1. a-InGaZnO4 (cooling rate 270 K/ps), O atom (bonded to 1 In and 2 Ga; 3.86 Å from the defect) at an O vacancy (charge +2; the missing O was bonded to 1 In and 2 Ga; nearest metals Ga at 2.1 Å, In at 2.2 Å, Ga at 2.4 Å, Zn at 3.0 Å and Ga at 3.0 Å): r²SCAN (remark: not checked against measurements; a learned potential made the glass; includes a lasting rearrangement of the glass; without the cell's charged background, about 0.2 eV higher per unit of positive charge; with the core hole its sign may differ) initial-state ΔBE(O 1s) vs. the O mean in the defect-free film 0.20 eV, initial-state oxygen 1s core-electron binding energy minus that of the same atom without the defect 0.18 eV